{"compound": "InGaZnO4 in the amorphous phase", "system": "O atom (bonded to 1 In and 3 Zn; 3.57 Å from the defect) at interstitial H (charge -1; as a hydroxyl; nearest metals Ga at 2.4 Å, Ga at 2.4 Å, Zn at 2.6 Å, Zn at 3.1 Å and Zn at 3.1 Å)", "method": "HSE06 on r²SCAN geometries", "remark": "such values missed their lab check; a learned potential made the glass; metals trap two of the electrons, and in HSE06 such forms are almost never as stable as charge +1; includes a lasting rearrangement of the glass", "quadrupole coupling C_Q of ¹⁷O [MHz]": 3.46}
{"compound": "amorphous indium-gallium oxide (1:1 In:Ga)", "system": "O atom (neighbours Ga at 1.84 Å (which has 4 O), Ga at 1.88 Å (5 O), In at 2.24 Å (5 O); 3.86 Å from the defect) at an O vacancy (charge +2; the missing O was bonded to 2 In and 1 Ga; nearest metals In at 2.1 Å, In at 2.7 Å, Ga at 3.0 Å, Ga at 3.1 Å and Ga at 3.2 Å)", "method": "HSE06 on r²SCAN geometries", "remark": "such values missed their lab check; a learned potential made the glass; includes a lasting rearrangement of the glass", "quadrupole coupling C_Q of ¹⁷O [MHz]": -3.88, "field-gradient asymmetry η": 0.64}
{"compound": "amorphous 2:1:1 indium-gallium-zinc oxide", "system": "O atom (of a hydroxyl; neighbours Ga at 1.93 Å (which has 5 O), In at 2.08 Å (6 O); H at 0.979 Å; 0.98 Å from the defect) at interstitial H (charge -1; as a hydroxyl; nearest metals Ga at 2.4 Å, In at 2.7 Å, In at 2.9 Å, Zn at 2.9 Å and In at 3.1 Å)", "method": "r2SCAN", "remark": "such values missed their lab check; a learned potential made the glass; the structure isn't a minimum in HSE06; it may ionize in a larger cell; metals trap two of the electrons, and in HSE06 such forms are almost never as stable as charge +1; includes a lasting rearrangement of the glass; the sign means little, as η is near 1", "quadrupole coupling C_Q of ¹⁷O [MHz]": 6.57, "field-gradient asymmetry η": 0.92}
{"compound": "amorphous 4:1:1 indium-gallium-zinc oxide", "system": "O atom (bonded to 3 In and 1 Zn; 3.15 Å from the defect) at an O vacancy (charge +2; the missing O was bonded to 4 In; nearest metals In at 2.3 Å, In at 2.3 Å, In at 2.5 Å, In at 2.6 Å and Ga at 3.7 Å)", "method": "LAK on r²SCAN geometries", "remark": "such values missed their lab check; a learned potential made the glass", "quadrupole coupling C_Q of ¹⁷O [MHz]": 2.53}